| compound | space group | functional | remark | mixing enthalpy with respect to P-3m1 Sr3SeTe2 and P-3m1 Sr3STe2 [meV/atom] |
|---|---|---|---|---|
| Sr6SeSTe4 | C2/m | HSE03 | doubtful: it includes the strain energy of another functional's geometry | 1.130 |